{"compound": "Co3 Ni1", "space_group": "P-6m2", "method": "rMS-RPBEl", "density of states within about 0.4 eV of the Fermi level [states/eV per atom]": 0.834, "spin polarisation near the Fermi level [%]": -64.84, "largest spin moment on one atom [μB]": 1.767}